Computed values

Within r2SCAN+rVV10, K3Br2Cl in P-3m1 is found to have a mean Bader basin volume (K) of 21.7 Å³, a mean Bader basin volume (Br) of 47.2 Å³ and a mean Bader basin volume (Cl) of 40.4 Å³.